## CH3N adsorbed on Al-terminated D023-ZrAl3(110)
rev-vdW-DF2 results
remark: this method missed its lab check
formation energy (against CH4(g), NH3(g) and H2(g)): -0.11 eV